{"compound": "a-Ge18Sn13Sb6Se63", "method": "r2SCAN+rVV10", "remark": "a learned potential made the glass", "ρ [g/cm³]": 4.738, "E [GPa]": 19.6, "mean coordination number (MCN)": 2.67, "bond length averaged over all bonds [Å]": 2.524, "energy of formation [eV per atom]": -0.251}
{"compound": "amorphous 41.8Al2O3–58.2SiO2 (mol%)", "method": "r²SCAN", "remark": "a learned potential made the glass", "ε_s": 6.33}
{"compound": "amorphous 88.9ZrO2–11.1La2O3 (mol%)", "method": "r2SCAN+rVV10", "remark": "a learned potential made the glass", "ρ [g/cm³]": 5.649, "E [GPa]": 119, "mean cationic coordination number ⟨CN⟩": 6.61, "bond length averaged over all bonds [Å]": 2.213, "energy of formation [eV per atom]": -3.70}
{"compound": "amorphous 78SiO2–22CaO (mol%)", "method": "r2SCAN+rVV10", "remark": "a learned potential made the glass", "ρ [g/cm³]": 2.497, "E [GPa]": 67.1, "mean cationic coordination number ⟨CN⟩": 4.42, "bond length averaged over all bonds [Å]": 1.856, "energy of formation [eV per atom]": -3.06}
{"compound": "amorphous 69.5La2O3–30.5ZrO2 (mol%)", "method": "r²SCAN", "remark": "a learned potential made the glass", "ε_s": 27.4}
{"compound": "amorphous 32.5La2O3–31.8ZrO2–27.8SrO–7.9HfO2 (mol%)", "method": "r²SCAN", "remark": "a learned potential made the glass", "ε_s": 21.5}
{"compound": "a-As24Sb6Se70", "method": "HSE", "remark": "a learned potential made the glass", "theoretical E_gap (excl. tail states) [eV]": 2.07}
{"compound": "amorphous 34.2La2O3–36.2TiO2–29.5ZrO2 (mol%)", "method": "r2SCAN with HSE06's shift", "remark": "a learned potential made the glass", "theoretical E_g (Tauc) [eV]": 4.66, "refractive index (633 nm)": 2.138}